rSCAN predicts that an YGaN2(11-20) slab [P3m1] (5.3 Å thick layer) has an IP of 3.9 eV.
HSEsol predicts that a perovskite bismuth indate(100) slab [Pna2_1] (8.9 Å thick layer) has an IP of 6.8 eV.
DFT (PBEsol) gives a NiCu2Sn4(010) slab [C2/m] (8.2 Å thick layer) (remark: doubtful) a N(E) within ~0.2 eV of EF of 0.498 states/eV per atom.
hybrid DFT (HSE06) predicts that a (001)-oriented film of La3RhSe2 (slab thickness of about 9 Å, indexed in the ordered cell, Se atoms nearest the surface replaced with Te) has a N(E) within ~0.2 eV of EF of 0.764 states/eV per atom.